DFT results

PBEsol ΔSCF on r2SCAN+rVV10 geometries predicts that a surface Ti atom (bonded to 5 N, and to O of the adsorbate; 0.1 Å below the adsorbate-free surface's top heavy atom) beside intact adsorbed EtCOOH on TiN(100) (clean surface) (areal coverage of 0.86 per square nanometer) (remark: its lab check passed, but had no case like this; at best metastable, as a reacted form is lower) has a Ti 2p3/2 BE shift from the substrate signal of 0.16 eV.